Simulation summary

MgAgInSe<sub>2</sub>S (Cm) / DFT-PBEsol / S-wave velocity of the polycrystalline material: 1.741 km s⁻¹ / Debye temperature from elastic wave velocities: 198.3 K
Sc<sub>3</sub>CAs (Cmcm), point defect La<sub>Sc</sub> (14-fold site), x_La = 5.56% / HSEsol / N(E) within ~0.4 eV of E<sub>F</sub>: 0.528 states/eV per atom
4H-Ge, point defect Br<sub>Ge</sub> (site 2 of 2), 1 out of 32 / DFT-HSE06 (remark: doubtful: the cell, or its vacuum, may be too small for this result) / ΔE<sub>sub</sub>: 1.9 eV
CrNi2 (I4/mmm), (001) surface, 5.3 Å film / DFT-HSE06 (remark: doubtful: it includes the strain energy of another functional's geometry) / surface energy per unit area: 2.1 J/m²
LaCuO<sub>3</sub> (Pbcm) / sX-LDA / calculated lowest direct bandgap: 2.772 eV
D03 Mn<sub>3</sub>Si, point defect V<sub>Si</sub> (q = 0), Mn-rich limit, 32-atom supercell / DFT-r2SCAN (remark: doubtful) / formation energy E<sub>f</sub>: 2.1 eV
FeCo<sub>5</sub>Pd<sub>2</sub> (P3m1), (11-20) facet, 5.1 Å thin film / HSE12 / calculated E<sub>g</sub>: 0.0 eV
Mg4Au3Ge (P4/mmm), neutral Au vacancy (next to 6 Au and 8 Mg), 32-atom cell, from the pure elements / PET-MAD-S 1.6 (machine-learned potential) / formation energy E<sub>f</sub>: 1.1 eV
Ca<sub>4</sub>IrO<sub>6</sub> (R-3c), point defect Cd<sub>Ir</sub>, 1 out of 4 / DFT-PBEsol / ΔE<sub>sub</sub>: 0.9 eV
RuIr<sub>2</sub> (Immm) / r2SCAN+rVV10 / N(E) within ~0.4 eV of E<sub>F</sub>: 0.865 states/eV per atom
SrPdAl<sub>3</sub>, (100) thin film, slab thickness of about 13 Å / DFT-r2SCAN (remark: doubtful) / N(E) within ~0.2 eV of E<sub>F</sub>: 0.457 states/eV per atom
Pd<sub>4</sub>Cu<sub>3</sub>Sn<sub>2</sub> (C2/m) / SevenNet-l3i5 (machine-learned potential) / formation energy: -0.3 eV/atom
RhSn<sub>4</sub> (I4<sub>1</sub>/acd), (110) facet, 4.4 Å thin film / r2SCAN+D3(BJ)-ATM / N(E) within ~0.2 eV of E<sub>F</sub>: 0.435 states/eV per atom
In<sub>2</sub>O<sub>3</sub> (R-3), (11-20) facet, 11.1 Å thin film / DFT (LDA) / conduction band minimum below the vacuum level: 6.0 eV; vs measured: In2O3 (Ia-3): electron affinity = 4.45 eV
Li<sub>2</sub>BrI (I-42d), (110) facet, 4.3 Å thin film / DFT (LDA) / conduction band minimum below the vacuum level: 2.4 eV
HgZnSSe (P222<sub>1</sub>) / PET-MAD-S 1.6 (machine-learned potential) / mean atomic volume: 24 Å³/atom
Ag<sub>4</sub>Cu<sub>3</sub>Pd<sub>3</sub> (Cmmm) / SevenNet-0 (machine-learned potential) / mean atomic volume: 15 Å³/atom
Ir<sub>2</sub>Si (Pnma), (001) facet, 11.5 Å thin film / DFT-PBEsol / workfunction: 5.1 eV
Y<sub>2</sub>Al (Pnma), (001) facet, 9.4 Å thin film / optB88-vdW / N(E) within ~0.2 eV of E<sub>F</sub>: 1.176 states/eV per atom
LaNiGe<sub>2</sub> (Pnma), (001) facet, 10.5 Å thin film / DFT-r2SCAN / workfunction: 3.8 eV
CsRbPdSe2 (Imm2) / DFT-HSE06 / calculated E<sub>g</sub>: 1.8 eV
Cd<sub>3</sub>Zn<sub>3</sub>S<sub>2</sub>Se<sub>4</sub> (Pm), point defect As<sub>S</sub> (next to 2 Cd and 2 Zn), 1 out of 4 / DFT-HSE06 / calculated largest gap near E<sub>F</sub>: 1.375 eV / calculated energy gap between occupied and unoccupied states: 0.000 eV
ScSi<sub>2</sub>TaO<sub>8</sub> (I-4), point defect V<sub>Si</sub> (q = 0) (site 1 of 2), 48-atom host supercell, chemical potentials taken from the elemental phases / AM05 (remark: doubtful: it includes the strain energy of another functional's geometry) / formation energy E<sub>f</sub>: 14.2 eV
PbSnO<sub>3</sub> (I4/mcm) / DFT-HSE06 / formation energy: -1.4 eV/atom
pyrite-type SnN<sub>2</sub>, (001) facet, 12.7 Å thin film / TASK / calculated E<sub>g</sub>: 0.9 eV
Na<sub>2</sub>HgBr<sub>4</sub> (Cmmm), point defect Hg<sub>i</sub> (q = 0), 28-atom host supercell, chemical potentials taken from the elemental phases / DFT (LDA) / formation energy E<sub>f</sub>: 0.5 eV
Zr6FeAs2 (P-62m) / PET-OMat-S (machine-learned potential) / elastic tensor component C<sub>44</sub>: 68.37 GPa / Poisson's ratio (Voigt–Reuss–Hill average): 0.282 / isotropic aggregate V<sub>P</sub>: 5.232 km s⁻¹ / S-wave velocity of the polycrystalline material: 2.881 km s⁻¹ / Debye temperature from elastic wave velocities: 355.5 K
InGa<sub>2</sub>AsSb<sub>2</sub> (Imm2), (100) facet, 8.6 Å thin film / HISS / calculated lowest direct bandgap: 1.642 eV
BeZn<sub>4</sub>S<sub>3</sub>Te<sub>2</sub> (R3m), (11-20) facet, 5.9 Å thin film / DFT-r2SCAN / conduction band minimum below the vacuum level: 3.6 eV
6R-TaSe<sub>2</sub>, point defect Hf<sub>Ta</sub> (site 2 of 2), x_Hf = 5.56% / rVV10 (remark: doubtful: the cells may differ in a second way, such as a distortion that only some of them made, so their differences needn't come from the stated change) / N(E) within ~0.4 eV of E<sub>F</sub>: 0.536 states/eV per atom
InAl<sub>3</sub>P<sub>2</sub>As<sub>2</sub> (P3m1) / DFT-HSE06 / calculated largest gap near E<sub>F</sub>: 2.305 eV / calculated energy gap between occupied and unoccupied states: 2.305 eV
BaThP<sub>2</sub>O<sub>8</sub> (C2/c), point defect As<sub>P</sub>, 1 out of 8 / DFT-HSE06 / calculated largest gap near E<sub>F</sub>: 7.172 eV / calculated energy gap between occupied and unoccupied states: 7.172 eV